First-principles data

CaCr₃V₄O₁₂ in P1̄, triclinic by PBE+U -> enthalpy of formation -2.44 eV atom⁻¹